DFT results

r2SCAN meta-GGA predicts that ScCoP (P2$_1$/m, monoclinic) has a total magnetic moment per atom of 0.25 μB/atom.

r2SCAN+U predicts that Ag3UI2Br6 (C2/m) has an absolute local spin moment on U including SOC of 1.20 μB.

r2SCAN meta-GGA gives Li$_2$TiTaIr$_2$Ga$_2$ (P$\bar{4}$m2, tetragonal) a Ti 3d electron count per atom (filled states) of 2.9, a Ti 3d-band center vs. E$_F$ (occupied states) of -1.52 eV, a Ta 5d electron count per atom (filled states) of 4.0, a Ta 5d-band center vs. E$_F$ (occupied states) of -2.32 eV, an Ir 5d electron count per atom (filled states) of 8.0 and an Ir 5d-band center vs. E$_F$ (occupied states) of -3.00 eV.

r2SCAN meta-GGA predicts that HfZrRhPd (F$\bar{4}$3m, cubic) has an unscreened Drude plasma energy of 5.95 eV, a lowest plasmon energy of 11.64 eV, a plasmonic figure of merit −ε′/ε″ at 633 nm of 1.1, a solar absorptivity of the opaque material of 36 %, a daylight transmittance of a 10 nm film of 52 % and a mean interband ε″ (800–2500 nm) of 30.

r2SCAN meta-GGA predicts that Ta$_2$NbMo (P4/mmm, tetragonal) has a shear modulus G of 43.7 GPa, a Young's modulus of 123 GPa, a Poisson's coefficient ν of 0.40, a crystal density of 13.2 g cm⁻³, a bulk modulus (K) of 212 GPa and a universal anisotropy index A^U of 0.71.

r2SCAN+rVV10 shifted to the HSE06 gap predicts that Li3VO4·8H2O (P1) has a direct optical absorption onset E$_{onset}$ at 1 μm⁻¹ of 5.78 eV, a calculated blueshift of the absorption onset from the bandgap of 0.01 eV, a direct optical absorption onset E$_{onset}$ at 10 μm⁻¹ of 5.79 eV, a direct optical absorption coefficient α at λ = 589 nm of 0.00 per μm and an ideal solar cell efficiency for a 0.5 μm thick absorber with direct absorption only of 0.0 %.

r2SCAN+U predicts that RbNa$_2$CrF$_8$ (P$\bar{1}$, triclinic) has a V/N of 14.2 Å³/atom.

r2SCAN meta-GGA gives Ni$_5$RuPt$_6$ (Immm, orthorhombic) a V/N of 13.4 Å³/atom.

HSE06 hybrid DFT predicts that BiGaAl2Se6 (C2/c) has a calculated smallest direct gap of 2.66 eV, a calculated band-gap energy (incl. SOC) of 1.96 eV and a calculated minimum direct band gap with spin-orbit coupling of 1.96 eV.

r2SCAN+rVV10 predicts that Sb$_2$TeSe$_2$ (Pnma, orthorhombic) has an average QTAIM atomic volume of Sb of 24.7 Å3, an average QTAIM atomic volume of Te of 43.4 Å3 and an average QTAIM atomic volume of Se of 32.2 Å3.

r2SCAN+rVV10 gives C$_{20}$H$_{34}$N$_2$NiO$_4$P$_2$S$_4$ (P$\bar{1}$, triclinic) a mean Bader charge on sulfur atoms of -0.94 e.

r2SCAN+rVV10 shifted to the HSE06 gap predicts that C$_5$H$_5$BF$_4$KNO (Pbcm, orthorhombic) has a direct optical absorption onset E$_{onset}$ at 1 μm⁻¹ of 5.04 eV, a calculated blueshift of the absorption onset from the bandgap of 0.06 eV, a direct optical absorption onset E$_{onset}$ at 10 μm⁻¹ of 5.12 eV, a direct optical absorption coefficient α at λ = 589 nm of 0.00 per μm and an ideal solar cell efficiency for a 0.5 μm thick absorber with direct absorption only of 0.0 %.